First-principles data

tetragonal Ti2PtAg [P4/mmm] was studied in PBEsol, where its density equals 10.58 g/cm³, its mean distance to the nearest neighbour equals 2.755 Å, its lattice constant a equals 2.793 Å, its lattice constant c equals 8.027 Å and its mean distance from the Ag site to its 14 nearest neighbours equals 3.013 Å.
cubic Rb2AgYCl6 [Fm-3m] was studied in r²SCAN, where its density equals 3.216 g/cm³, its mean distance to the nearest neighbour equals 2.852 Å, its lattice constant a equals 10.62 Å and its mean distance from the Y site to its 6 nearest neighbours equals 2.616 Å.
Within LDA, tetragonal Ba2ZrTiO6 [P4/mmm] is found to have a density of 6.403 g/cm³, a mean distance to the nearest neighbour of 2.158 Å, a lattice constant a of 5.704 Å, a lattice constant c of 4.063 Å and a mean distance from the Ti site to its 6 nearest neighbours of 1.982 Å.
Within PBEsol, cubic CuCdSb [F-43m] is found to have a density of 8.084 g/cm³, a mean distance to the nearest neighbour of 2.708 Å, a lattice constant a of 6.254 Å and a mean distance from the Cu site to its 8 nearest neighbours of 2.708 Å. Measurements on it find a = 6.262 Å (cubic fluorite-like).
hexagonal In2NBr [P-6m2] was studied in r2SCAN+rVV10, where its density equals 5.188 g/cm³, its mean distance to the nearest neighbour equals 2.474 Å, its lattice constant a equals 3.598 Å and its mean distance from the In site to its 3 nearest neighbours equals 2.474 Å.
orthorhombic CaHfPt2 [Amm2] was studied in LDA, where its density equals 13.31 g/cm³, its mean distance to the nearest neighbour equals 2.735 Å, its lattice constant a equals 4.456 Å, its lattice constant b equals 3.380 Å, its lattice constant c equals 10.08 Å and its mean distance from the Ca site to its 5 nearest neighbours equals 2.822 Å.
cubic Ni2MgSn [Fm-3m] was studied in PBEsol, where its density equals 7.647 g/cm³, its mean distance to the nearest neighbour equals 2.638 Å, its lattice constant a equals 6.093 Å and its mean distance from the Mg site to its 8 nearest neighbours equals 2.638 Å. In experiments on Ni2MgSn (Fm-3m), a = 6.1 Å (L2_1).
Within PBE, spinel FeCr2S4 [Fd-3m] (biaxial ε_∥ = -0.5%, (001) plane) (remark: not the ground state) is found to have a density of 3.857 g/cm³, a mean distance to the nearest neighbour of 2.335 Å, a shortest distance from S to its first shell of neighbours of 2.305 Å, a longest distance from S to its first shell of neighbours of 2.416 Å and a strain normal to the (001) plane of 0.461 %. In experiments on unstrained FeCr2S4 (daubreeite, spinel type, Fd-3m), the density is 3.866 g/cm³ (298 K, X-ray diffraction).
Within PBEsol, hexagonal NiAl3 [P-6m2] is found to have a density of 4.087 g/cm³, a mean distance to the nearest neighbour of 2.538 Å, a lattice constant a of 2.812 Å, a lattice constant c of 8.286 Å and a mean distance from the Ni site to its 6 nearest neighbours of 2.447 Å. In experiments on NiAl3 (ε, Pnma), the density is 3.95 g/cm³.
trigonal Mo2SSe3 [P-3m1] (P-3m1 chemical order, 5% hetero-pairs) was studied in PBE+D3(BJ), where its density equals 6.678 g/cm³, its mean distance to the nearest neighbour equals 2.486 Å, its lattice constant a equals 3.244 Å and its lattice constant c equals 25.14 Å.
Within PBEsol, cubic MgZnIn4O8 [F-43m] is found to have a density of 6.331 g/cm³, a mean distance to the nearest neighbour of 2.067 Å, a lattice constant a of 8.922 Å and a mean distance from the In site to its 6 nearest neighbours of 2.178 Å.
Within PBEsol, cubic BaFe4Sb12 [Im-3] is found to have a density of 8.015 g/cm³, a mean distance to the nearest neighbour of 2.586 Å, a lattice constant a of 9.105 Å and a mean distance from the Ba site to its 12 nearest neighbours of 3.418 Å. In experiments on it, a = 9.202 Å (filled skutterudite).